DFT results

With LAK + Landauer transport, we obtain for Cu at the coherent twin boundary of a Σ3 (111)[11̄0] symmetric tilt bicrystal of fcc Al (on Al sites, solute coverage 7.24 atoms/nm²) (remark: the same calculation in r2SCAN missed its lab check on pure metals' clean boundaries; the solute hardly binds there; the solute's site lies off the boundary plane; may not be converged) a solute-induced increase in specific grain boundary resistance of 0.102 fΩ m², an area-normalized resistance of 0.236 fΩ m², an average probability of electron reflection of 24.5 % and a G/A (Landauer) of 1.034 ×10¹⁵ S/m².

With r2SCAN+rVV10//rev-vdW-DF2, we obtain for H loss from cyclo[CCH₂CH₂CHCHCH₂CH₂CH]* to the surface, giving cyclo[CCH₂CH₂CHCHCH₂CHCH]* + H*, on Rh(100) (remark: not checked against measurements) a reaction energy relative to isolated adsorbed species, without coadsorbate interactions of -0.67 eV.

Calculations on the O atom (of those within 4 Å) whose 1s level changes most at an O vacancy holding one H (charge +1) in amorphous ternary oxide containing indium and zinc in a mole ratio of 1 to 3 with LAK on r2SCAN geometries (remark: such values missed their lab check; a learned potential made the glass; some sites aren't minima in HSE06; some sites include a lasting rearrangement of the glass) yield a mean abs(C_Q) of ¹⁷O over 21 sites of 2.76 MHz, a min abs(C_Q) of ¹⁷O over 21 sites of 1.15 MHz, a ¹⁷O NMR quadrupolar coupling magnitude abs(C_Q), highest of 21 sites of 4.79 MHz, a 1σ spread in the magnitude of C_Q(¹⁷O) across 21 sites of 0.93 MHz, a ¹⁷O C_Q magnitude (mean of the 4 sites with 2 In and 2 Zn neighbors) of 3.23 MHz and a ¹⁷O C_Q magnitude (mean of the 10 sites with 1 In and 3 Zn neighbors) of 2.68 MHz.

Calculations on AlSb:Si (F-43m, [Si] = 1.1×10²¹ cm⁻³, 6.25% of the Al sublattice) (neutral dopants periodically arranged on sites of -43m symmetry, undoped lattice constants from r2SCAN+rVV10) with r2SCAN (remark: not checked against measurements) yield a mean nearest-neighbour distance of silicon of 2.663 Å, a Si displacement from the substitutional site of 0.00 Å and an average distance from the original host atom to its nearest neighbors before substitution of 2.667 Å.

Calculations on S on Si's site near the interface of pseudomorphic Si0.75Ge0.25 on Si(001) (2.1 Å into the Si from interface 1, at a site bonded to 4 Si) with r2SCAN (remark: one site in one model; one charge is only metastable; the same calculation in HSE06 missed its lab check) yield a (+2/+1) charge transition level above the VBM of Si₀.₇₅Ge₀.₂₅ of -0.03 eV.

Calculations on a shorted capacitor of wurtzite AlN (0001) between Pd(001) electrodes (8 cation planes thick, fcc Pd strained to fit the film, abrupt single-domain model) with spin-polarized r2SCAN+rVV10 on geometries relaxed without spin (remark: the same calculation in r2SCAN+rVV10 missed its lab check; includes any change in the interface's bonding) yield an n-type SBH difference between polarization states (away from minus toward the electrode) of 0.47 eV.

With r2SCAN, we obtain for an O atom (bonded to 4 In at 2.07 to 2.24 Å) in amorphous ternary oxide containing indium and zinc in a mole ratio of 2 to 1 (defect-free, melt-quenched sample 4) (remark: such values missed their lab check; a learned potential made the glass) a ¹⁷O QCC (C_Q) of 1.99 MHz and a ηQ of 0.14.

Calculations on a surface Ge atom (bonded to 3 Ge, and to Al of the adsorbate; 0.3 Å below the adsorbate-free surface's top heavy atom) beside reacted AlEt3 (split into C4H10Al (on Ge) and C2H5 (on Ge)) on adsorbate-free Ge(100) with buckled Ge-Ge dimers in a p(2×2) arrangement (adsorption density 0.78 nm⁻²) with r2SCAN on r2SCAN+rVV10 geometries (remark: other products may be lower) yield a Bader effective charge of germanium in the ground state of -0.54 e and a QTAIM charge of Ge in the presence of the core hole, including the hole's charge of -0.76 e.